1. Hf2Pt2InSb in I-42d, (110) surface plane, film 8.9 angstroms in thickness: DFT-HSE06 work function φ 4.13 eV
2. Ba2ZnAsSb in P21/m, (010) surface, 11.5 Å film: vdW-DF3-opt2 ionisation energy 3.79 eV
3. Ga5N3As2 in C2: DFT-PBEsol (remark: doubtful) harmonic mean of the directional hole effective masses 0.149 m₀
4. LiH2SeI in Pmma: DFT-r2SCAN unit cell dimension a 7.444 Å, unit-cell parameter b 4.306 Å, cell length c 6.736 Å
5. InBSb2 in P3m1: MACE-MPA-0 (machine-learned potential) compression modulus 46 GPa
6. Ti2Mn3Si in P63/mmc, (10-10) surface plane, film 4.1 angstroms in thickness: PBEsol+DMFT max. long-lived d moment (PM state) 3.184 Bohr magnetons, maximum equal-time d-shell moment 3.399 Bohr magnetons
7. WPd12In3 in P4/mmm, neutral Pd vacancy defect (site 3 of 5), supercell of 32 atoms: DFT-r2SCAN density of states within about 0.4 eV of the Fermi energy 0.451 states/eV per atom
8. RbK5P2 in P3m1, (11-20) surface plane, film 14.1 angstroms in thickness: HISS theoretical bandgap energy 0.52 eV
9. MgHfN2 in P3m1: DFT-r2SCAN (remark: doubtful) harmonic mean of the directional hole effective masses 0.529 m₀
10. Ru2CoCuAl2 in P4/mmm, (101) surface plane, film 8.3 angstroms in thickness: DFT (LDA) density of states within about 0.2 eV of the Fermi energy 1.087 states/eV per atom
11. SrPb2F6 in Immm: DFT-HSE06 cell volume per atom 17.2 Å^3/atom
12. HfSnO4 in P-421m, neutral interstitial H, 24-site supercell, all Δμ = 0 relative to the elemental phases: DFT-HSE06 (remark: doubtful: it includes the strain energy of another functional's geometry) ΔE_f 2.02 eV
13. AgHg2AlSe4 in I-42m: r2SCAN+SOC electron effective mass m* 0.06 m₀
14. Ir2Zn2B in P4/mbm, neutral Zn vacancy, 40-atom cell, from the pure elements: optB88-vdW (remark: doubtful: it includes the strain energy of another functional's geometry) ΔE_f 0.90 eV
15. MgV2O6 in C2/m, Sn substituting for V, 1 in 12: HISS total magnetic moment per cell 1 Bohr magnetons, maximum local spin moment 0.839 Bohr magnetons
16. Pd2TeSe6 in P-31m, (0001) surface plane, film 9.7 angstroms in thickness: DFT-HSE06 (remark: doubtful: this k-mesh is coarse for a metal) work function φ 5.12 eV
17. wurtzite-derived beryllium silicon nitride: DFT-PBEsol theoretical minimum direct band gap 5.109 eV
18. Mg2SeTe in R-3m, (11-20) surface plane, film 8.0 angstroms in thickness: DFT-PBEsol CBM depth below vacuum 3.87 eV
19. Sc3HfPd4 in R-3m, (11-20) surface plane, film 9.3 angstroms in thickness: DFT-r2SCAN work function φ 3.54 eV
20. Ba4GeBr4 in C2/m, neutral Ge-on-Br antisite (5-fold site), 27-site supercell, all Δμ = 0 relative to the elemental phases: DFT-PBEsol ΔE_f 4.40 eV
21. Sr2PtAuN in P4/mmm, neutral Au vacancy defect, supercell of 30 atoms: DFT-PBEsol density of states within about 0.4 eV of the Fermi energy 0.439 states/eV per atom
22. Y6RhZn5 in Cmmm, (010) surface, 22.2 Å film: HISS density of states within about 0.2 eV of the Fermi energy 0.555 states/eV per atom
23. Y3Sc4AlN8 in P2: DFT-HSE06 theoretical maximum gap around the Fermi energy 1.152 eV, theoretical occupied-unoccupied gap 1.152 eV
24. LiBrF4 in I-4, neutral F vacancy defect, supercell of 48 atoms: PBEsol+SOC total magnetic moment per cell 0.993 Bohr magnetons, maximum local spin moment 0.427 Bohr magnetons, largest orbital moment magnitude on any atom 0.020 Bohr magnetons